Q: What does PET-OMAD-S+D3(BJ) (machine-learned potential) give for Mg2Cd2SeTe3 (space group Amm2)?
A: The polycrystalline shear modulus in the Voigt-Reuss-Hill approximation is 11.14 GPa, the E_Hill is 30.78 GPa, the largest normal-mode wavenumber at the simulation cell's Brillouin-zone center is 286.8 1/cm, the excess enthalpy over a mechanical mixture of Amm2 Cd4SeTe3 and Amm2 Mg4SeTe3 is 5.062 meV/atom, the VRH Poisson's ratio is 0.382 and the polycrystalline longitudinal sound velocity is 3.435 km s⁻¹.